1. Ti3ZnO (Cmcm): DFT (r2SCAN) dNN(Ti–O) 2.07 Å, dNN(Ti–Zn) 2.66 Å